1T-TiTe2 [P-3m1], Sb substituting for Te, 1 in 18 | PBE+D3(BJ) | lattice parameter a: 3.691 Å | cell length c: 6.339 Å | mean distance between the dopant and its 3 nearest neighbours: 2.785 Å | relative variation of the volume per atom: -0.838 %
rhombohedral Sb [R-3m], neutral Sb vacancy, 32-atom cell | DFT-PBEsol | average outward movement of the atoms coordinating the defect site: -0.063 Å | maximum host-atom displacement: 0.204 Å
SnSb [P4/mmm], (100) surface, 9.3 Å film | DFT-PBE | surface energy per unit area: 0.34 J m⁻²
In2AlAs3 [No. 9], (010) surface plane, 12.8 Å thick film | DFT-PBE | average nearest-neighbor distance: 2.536 Å | z_max − z_min of the slab's atomic positions: 11.34 Å | shortest nearest-neighbor distance: 2.444 Å
zinc-blende MgSe [No. 216], (110) surface plane, 12.6 Å thick film | PBE+D3(BJ)+SOC (remark: doubtful: it includes the strain energy of another functional's geometry) | surface energy per unit area: 0.64 J m⁻²
rock-salt AgCl, (001) surface plane, 8.2 Å thick film | WC | IP: 5.39 eV; vs expt.: AgCl (Fm-3m): ionisation energy 6 eV (photoemission threshold)
FeS2, (001) film, t ≈ 8 Å, outermost S atoms replaced with Te | DFT-PBE | IP: 4.11 eV
Sn3Se2S4 [No. 2], sheet, 2L | DFT (LDA) | energy of cleavage: 0.18 J m⁻²
TiVO4 [Cmmm], (010) surface, 6.6 Å film | DFT-PBEsol (remark: doubtful: it includes the strain energy of another functional's geometry) | surface energy per unit area: 0.45 J m⁻²
Ti2GaAl [Pmmm], (110) surface, 6.9 Å film | DFT-PBE | work function φ: 4.29 eV
Ge7Si [No. 12], (110) surface plane, 13.0 Å layer with hydrogen surface passivation | PBE+D3 | IP: 4.42 eV
Sc7Cl10 [No. 12], point defect O_{Cl} (site 2 of 5), substitution level 1/20 | DFT-r2SCAN | DOS near E_F (about ±0.4 eV): 0.435 states/eV per atom
Y2Sc2AlN5 [Cm] | DFT-PBE (remark: doubtful) | relative permittivity ε_r (electronic contribution, averaged over directions): 9.569 | zero-frequency electronic refractive index (directional average): 3.093
Cu [Fm-3m], (110) surface, 3.8 Å film | LDA (VWN) (remark: doubtful: it includes the strain energy of another functional's geometry) | surface energy per unit area: 2.12 J m⁻²; vs expt.: Cu (Fm-3m): mean surface energy 1.78 J/m²
CoPtGe2 [No. 31] | MACE-MPA-0 (machine-learned potential) | formation enthalpy: -0.34 eV atom⁻¹
Ti3CN2 [P-3m1], Mo substituting for Ti (next to 6 N), 16.7% Mo | DFT-PBEsol | DOS near E_F (about ±0.4 eV): 0.364 states/eV per atom